[HISS] m-hafnium dioxide, carbon interstitial defect (Cᵢ), total magnetization (μB): 0 for q = 0, 1 for q = -1, metastable minimum for q = 0 (remark: a lower electronic state was found; one charge is never the lowest (negative U); the host also self-traps holes; from an extrapolated curve; such barriers missed their lab check, and real ones can be far lower): classical hole capture barrier at charge -1 from the configuration coordinate diagram = 1.45 eV
[r2SCAN] elemental silicon-I, defect pair of a carbon interstitial defect and a gallium substitutional (Cᵢ–Ga_Si), total magnetization (μB): 1 for q = 0, 0 for q = -1, metastable minimum for q = 0 (remark: such barriers missed their lab check, and real ones can be far lower): classical electron-capture energy barrier from the crossing of the configuration-coordinate curves, initial charge 0 = 0.18 eV, Eb (Marcus), electron capture, q = 0 = 0.16 eV, Marcus barrier for valence-band hole capture by the -1 charge state = 0.40 eV